DFT (r2SCAN) run on orthorhombic TaVO5 (#62), tungsten replacing vanadium (W_V), 1 in 4 finished: net spin magnetic moment per cell = 0.918 μ_B, largest local spin magnetic moment μ_spin = 0.340 μ_B
hybrid DFT (HSE06) run on ZrSiC2 (P3m1), N substituting for C (site 2 of 6), 1 in 24 (remark: doubtful) finished: net spin magnetic moment per cell = 1 μ_B
rSCAN run on monoclinic AlB2N3 (#8), neutral missing nitrogen atom (VN) (next to 2 B), 30-atom cell finished: net spin magnetic moment per cell = 1 μ_B, largest local spin magnetic moment μ_spin = 0.184 μ_B
DFT (PBEsol) run on rhombohedral InAlPSb (#160), neutral missing indium atom (VIn), 28-atom cell (remark: doubtful) finished: net spin magnetic moment per cell = 0.920 μ_B
DFT (PBE) run on monoclinic As2Sb2SeTe5 (#8), phosphorus replacing tellurium (PTe) (site 3 of 5), 1 in 15 (remark: doubtful) finished: net spin magnetic moment per cell = 0.297 μ_B, largest local spin magnetic moment μ_spin = 0.019 μ_B
hybrid DFT (HSE06) run on tetragonal PNbS4 (#82), molybdenum replacing niobium (MoNb), 1 in 8 (remark: doubtful) finished: net spin magnetic moment per cell = 1 μ_B
hybrid DFT (HSE06) run on zinc-blende CdTe (F-43m), neutral Cd vacancy, 32-atom cell finished: net spin magnetic moment per cell = 2 μ_B, largest local spin magnetic moment μ_spin = 0.164 μ_B
mBJ run on monoclinic GaAl5Sb6 (#6), neutral missing antimony atom (VSb) (site 3 of 6), 24-atom cell (remark: doubtful) finished: net spin magnetic moment per cell = 0.333 μ_B, largest local spin magnetic moment μ_spin = 0.025 μ_B